Computed values

Task: estimate the rev-vdW-DF2 result for the elementary step cyclo[CCH(O)CHCHCH]* + O* -> cyclo[C(O)CCHCHCH]* + OH* on the Cu(111) surface (remark: not checked against measurements).
Answer: reaction energy at infinite separation of the adsorbed species -0.81 eV

Q: What does hybrid DFT (HSE06) give for a V_As defect in the vicinity of the interface between HfO$_2$ and the In-terminated (001) surface of InAs (site 1.9 Å inside InAs from interface 1, where the upper (001) face of InAs, terminated by cations, meets HfO$_2$, with 4 In nearest neighbours) (remark: one site in one model; this method missed its lab check)?
A: The A$_{iso}$(115In) of the atom with the highest spin population, q = +2 is 4435.9 MHz.

Task: estimate the PBEsol ΔSCF on r²SCAN+rVV10 geometries result for a surface N atom (bonded to 4 Ta, and to Si of the adsorbate; 0.3 Å above the adsorbate-free surface's top heavy atom) beside reacted SiH3Cl (split into SiH2 (on N and Ta), H (on Ta) and Cl (on Ta)) on clean, distorted cubic TaN(100) surface (surface coverage 0.65 nm⁻²) (remark: its lab check passed, but had no case like this; the thin slab distorts; the surface is metastable, as it has a lower form; the slab is probably too thin, so it may be 0.4 eV off; other products may be lower).
Answer: N 1s core-level binding energy relative to E$_F$ (calibrated against one experimental peak) 398.03 eV and ΔBE(N 1s) vs. the substrate peak -0.60 eV

Task: estimate the RPBE//r²SCAN+rVV10 result for the removal of one surface atom as PBr3(g) on clean (110) surface of InP following HBr adsorption to a coverage of 8.2 molecules/nm² (surface unit cell of 1.47 nm²) (remark: not checked against measurements; a rebuilt layer, which a real surface needn't reach; an upper bound).
Answer: removal energy of the most easily removed site found, with surface species providing any ligands 3.34 eV

Q: What does harmonic transition-state theory on rev-vdW-DF2 give for AlCl₃* → AlCl₂* + Cl* on Br-precovered, Al-terminated Al₃Ti(110) (8.6 Br/nm²) (1.4 nm² cell) (remark: this method missed its lab check on clean surfaces' barriers; the layer has a lower arrangement that the search missed; the surface itself rearranges; the layer rearranges into a higher form than its reference, and a lower one may exist; may include a further rebuilding of the surface; only an estimate, as no saddle converged; may be too fast, as any rise to the separated fragments isn't counted)?
A: The log10 of the reactive sticking probability at 300 °C, assuming no blocking by the layer is -8.2.

Q: What does LAK on r²SCAN geometries give for anatase TiO$_2$ (I41/amd) containing 1.8×10²¹ cm⁻³ substitutional Sb on Ti sites (6.25% site fraction) (regularly spaced neutral dopants, constrained to the pristine r2SCAN cell, no SO coupling) (remark: not checked against measurements; the Fermi level is uncertain)?
A: The ε$_F$ − ε$_c$ is 0.421 eV.

Q: What does r²SCAN+rVV10 give for a gain peak (mostly the symmetric C-H stretch of CH3 bonded to Al) in the infrared difference spectrum (after less before, reacting groups only, field normal to the surface, 20 cm-1 line width) of the step O-SiMe3* + Al2Me6 → O-Al2Me5* + SiMe4 (earlier: SiMe3(NMe2) binds at O-H and loses NMe2 as HNMe2) on (0001)-oriented α-Al$_2$O$_3$ with a hydroxylated surface (15.3 bridging OH sites/nm²) (1.4 nm² supercell) (remark: not checked against measurements; the product may have lower forms)?
A: The height-matched single-line IR intensity gained per simulation cell is 11 km/mol.

Task: estimate the PBEsol ΔSCF on r²SCAN+rVV10 geometries result for a surface Hf atom (bonded to 6 O and H; 3.8 Å below the adsorbate-free surface's top heavy atom; one of 2 alike) beside intact adsorbed BH3 on amorphous HfO$_2$ with 6.7 OH groups/nm² (surface coverage 0.84 nm⁻²) (remark: its lab check passed, but had no case like this; one small patch, and a learned potential made the glass; its calibration, in a metal, may not carry over; less sure for a transition metal in a compound).
Answer: Hf 4f7/2 binding energy (referenced to the vacuum level of the adsorbate-free surface, calibrated to one measured line) 20.17 eV